Calculated properties

rev-vdW-DF2//r2SCAN+rVV10 predicts that HfI4 on clean monoclinic ZrO2(-111) (intact molecule, surface coverage 0.75 nm^-2) (remark: not checked against measurements) has an E_ads (negative for stable adsorption) of -3.26 eV.

r2SCAN+rVV10//rev-vdW-DF2 predicts that the splitting of surface-bound (CH3)2NNH2 into surface-bound CH3N(CH2)NH2 and one hydrogen adatom on ruthenium (0001) precovered with methylcyclopentadienyl at an areal density of 1.9 nm⁻² (1.59 nm² of surface per periodic cell) (remark: the same calculation in rev-vdW-DF2 missed its lab check on clean surfaces' barriers; the clean surface's cell may differ in width) has a coverage-induced shift of the transition-state energy from its clean-surface value, both relative to the gas phase of 0.61 eV.

r2SCAN+rVV10//rev-vdW-DF2 predicts that the CH2NH2* → CHNH2* + H* step on a θ-CuAl2(101) slab with mixed Al/Cu termination (remark: not checked against measurements) has a ΔE_r (each adsorbed species calculated separately) of 0.48 eV.

r2SCAN with semicore states predicts that a Zn atom (bonded to 4 O at 1.90 to 2.19 Å) in amorphous In-Ga-Zn oxide (In:Ga:Zn = 5:1:6) (defect-free, quenched sample 5) (remark: such values missed their lab check; a learned potential made the glass; the sign means little, as η is near 1) has a ⁶⁷Zn C_Q of -27.2 MHz.

PBEsol on HSE06 geometries predicts that Cl on C's site next to vanadium (V, which isn't a vacancy) on Si's site in 4H-SiC [P63mc] (4H polytype, charge +2, spin 1, on the quasi-cubic site of C and the quasi-cubic site of Si, about C3v symmetry, nucleus: Si with 4 C at 1.84 to 1.91 Å, 3.17 Å from the atom with the most spin, mean of 6 alike) has an atomic spin population (Voronoi partitioning) of 0.008 electrons.

detailed balance with unit sticking on optB88-vdW//rev-vdW-DF2 gives MoO2(acac)2 adsorbed on Mo(321) (acac: acetylacetonate) (remark: the same calculation in rev-vdW-DF2 missed its lab check on binding energies; some starts fell apart, so it may be short-lived) a desorption rate constant at 200 °C, log10(k/s⁻¹) of -53.3, a desorption rate constant at 300 °C, log10(k/s⁻¹) of -40.2 and a desorption rate constant at 400 °C, log10(k/s⁻¹) of -31.0.

r2SCAN+rVV10//rev-vdW-DF2 gives the reaction Ir(C2H4)2(Cp)* → Ir(C2H4)2* + (Cp)* on Ir(211) precovered with 7.7 NH per nm² (1.82 nm² of surface per periodic cell) (remark: the same calculation in rev-vdW-DF2 missed its lab check on clean surfaces' barriers) a saddle-point energy with respect to the gaseous reactant of -1.59 eV and a coverage-induced shift of the transition-state energy from its clean-surface value, both relative to the gas phase of 4.03 eV.

r2SCAN on HSE06 geometries gives a Pt–S defect pair (Pt_{Si}–S_{Si}) in Si (charge +1, spin 1/2, about C1 symmetry, nucleus: Si with 4 Si at 2.35 to 2.37 Å, 5.92 Å from the atom with the most spin) an atomic spin population (Voronoi partitioning) of 0.029 electrons.

rev-vdW-DF2 predicts that the band of the rock of CH3 bonded to N (the 3rd highest in wavenumber of 3 such; one mode per cell) at the reacting site after the step SiMe3(NMe2) → SiMe3* + NMe2* on bare GaN(10-10) surface (cell covering 1.0 square nanometres) (remark: not checked against measurements; the product may have lower forms) has an infrared intensity I_⊥ (per cell, field perpendicular to the surface plane) of 0.0 km/mol.

r2SCAN on HSE06 geometries predicts that a Be–Be defect pair (Be_{Al}–Be_{Al}) in AlN (charge -1, spin 1/2, about Cs symmetry, nucleus: N with 1 Be at 1.77 Å and 2 Al at 1.88 Å, with the most spin) (remark: in a test radical the isotropic part was over 25% off the all-electron value) has a ¹⁴N Fermi contact hyperfine constant of 43.3 MHz and a ¹⁴N dipolar HFCC A_dip (A∥ = A_iso + 2A_dip) of 34.9 MHz.

HSE06 ΔSCF on r2SCAN geometries gives an In atom (with a share of the trapped electrons; neighbours O at 2.21, 2.26, 2.27 and 2.44 Å; nearest metal Zn at 2.73 Å; 2.05 Å from the defect) at an O vacancy (charge 0; the missing O was bonded to 2 In and 1 Zn; nearest metals Zn at 1.7 Å, In at 2.1 Å, In at 2.5 Å, Zn at 2.7 Å and In at 3.0 Å) in In-Zn-O in the amorphous phase (In:Zn at. ratio 5:1) (remark: not checked against measurements; a learned potential made the glass; it may ionize in a larger cell) an In 3d core-level binding energy shift relative to the In average in the defect-free film of -0.56 eV.

PBEsol gives the band of the rock of CH3 bonded to O (6 modes per cell) at the reacting site before the step O-Hf(OMe)3* + H2O → O-Hf(OH)(OMe)2* + MeOH (earlier: Hf(OMe)4 monomer binds at O-H and loses OMe as MeOH) on hydroxylated α-cristobalite SiO2(101) (single silanols, 4.9 OH/nm²) (cell covering 1.6 square nanometres) (remark: not checked against measurements; rough, from few k-points) an in-plane IR intensity per cell (x + y) of 66 km/mol.

a mean-field microkinetic model on optB88-vdW//rev-vdW-DF2 (worse than guessing on published processes) gives thermal ALD of CoSi2 on Si-terminated CoSi2(111) from Co2(CO)8, then SiCl4, then H2 (doses: 10 Pa for 2 s then 100 Pa for 10 s then 100 Pa for 10 s, with 5 s purges) (remark: this model missed its lab check; growth from the precursor alone may be false; the model has no sink for the precursor's carbon, so any that stays limits growth; no growth of CoSi2; that may be false, as this functional puts deposition too far uphill) a net Co deposition per ALD cycle at 200 °C of 0.012 atoms/nm².

r2SCAN on r2SCAN+rVV10 geometries gives a C atom (in C12H29N3Ta; bonded to 3 H and C; one of 7 alike) of the adsorbed product of the step O-H* + Ta(NtBu)(NEt2)3 → O-Ta(NtBu)(NEt2)2* + HNEt2 on hydroxylated (0001) surface of α-Al2O3 with a bridging OH density of 15.3 nm⁻² (adsorbed at an areal density of 0.73/nm²) (remark: the product may have lower forms) a ground-state partial charge on C from Bader analysis of 0.02 e, a final-state partial charge on C from Bader analysis, including the charge of the core hole of -1.08 e, a screening electrons gained by the adsorbate with the core hole (Bader count, which overstates charge transfer) of 0.12 and an initial-state C 1s CLS range over like atoms (max − min) of 0.39 eV.

harmonic transition-state theory on RPBE//rev-vdW-DF2 predicts that the reaction SiH3N(CH3)2* → SiH2N(CH3)2* + H* on Ni/Si-terminated NiSi(111) precovered with 0.6 iPr-dad per nm² (1.54 nm² cell, iPr-dad: 1,4-diisopropyl-1,4-diazabutadiene) (remark: an adsorbed state may be short-lived; may be too fast, as any rise to the separated fragments isn't counted) has a lg(k_fwd/s⁻¹) at 200 °C of 12.5, a lg(k_fwd/s⁻¹) at 300 °C of 12.7 and a lg(k_fwd/s⁻¹) at 400 °C of 12.7.

rev-vdW-DF2//r2SCAN+rVV10 gives the reaction GeH4(g) + Cl* → GeH3* + HCl(g) (exchange with a surface group; the two bonds swap partners) at a surface Ge atom on Cl-passivated Ge(001)-(2×1) (cell cross-section 2.56 nm² parallel to the surface) (remark: not checked against measurements) an E_ads of the unreacted molecule (negative = bound) of -0.11 eV, an overall reaction energy, from separated reactants to separated products of 0.00 eV, an E_rxn with the gaseous product still adsorbed, relative to the separated reactants of -0.06 eV and an energy needed to release the adsorbed product into the gas phase of 0.06 eV.